CoNiB2 in Amm2
functional: PBEsol
heat of formation: -0.4 eV/atom

B2 IrAl in No. 221, neutral iridium monovacancy, simulation box of 32 atoms
functional: PBEsol
remark: doubtful
DOS within ~0.4 eV of E<sub>F</sub>: 0.208 states/eV per atom

NaLiBa<sub>6</sub>N<sub>2</sub> in No. 187
functional: PBEsol
unit cell dimension a: 8.256 angstrom
unit cell dimension c: 6.843 angstrom
volumetric mass density: 3.625 g/cm³
average nearest-neighbor distance: 2.991 angstrom
mean bond length at the Ba site for 2-fold coordination: 2.705 angstrom

W3Al5 in Pmmm, Cd substituting for Al (site 3 of 4), 10% Cd
functional: revTPSS
DOS within ~0.4 eV of E<sub>F</sub>: 0.591 states/eV per atom

GeSi2C2Sn in P3m1, (11-20) surface, 7.0 Å film
functional: PBE
remark: doubtful: the gap is so narrow that the bands may be crossed or inverted
theoretical band gap: 0.1 eV

caesium calcium hydride in No. 166, neutral cesium monovacancy, -1% biaxial strain in the (111) plane of the ordered structure, 45-atom supercell, referenced to the pure elements
functional: PW91
remark: doubtful: it includes the strain energy of another functional's geometry
ΔE<sub>f</sub>: 3.8 eV

ordered InSe<sub>0.75</sub>S<sub>0.25</sub> in No. 8
functional: LDA
remark: doubtful: the gap is so narrow that the bands may be inverted
m<sub>h</sub>* (harmonic average over directions): 0.077 m_0

ThSc<sub>3</sub> in No. 221
functional: r2SCAN+rVV10
atomic volume: 26 Å3/atom

(10-10) PdNi<sub>2</sub> surface in No. 164, film thickness 4.6 Å
functional: PBE
average nearest-neighbor distance: 2.428 angstrom
slab thickness between the outermost nuclei: 3.249 angstrom
minimum atomic pair distance r<sub>min</sub>: 2.366 angstrom

(0001) hcp copper surface, film thickness 6.2 Å
functional: revPBE
WF: 4.6 eV
experiment: Cu (Fm-3m): work function 4.4 eV (clean surface)

(110) ordered Si<sub>1.5</sub>Ge<sub>0.5</sub>C surface in No. 20, film thickness 13.6 Å
functional: PBEsol
ionisation energy: 4.8 eV

MgCdZn2S4 in P3m1, (11-20) surface, 7.8 Å film
functional: revPBE
remark: doubtful: it includes the strain energy of another functional's geometry
E<sub>surf</sub>: 0.3 J m-2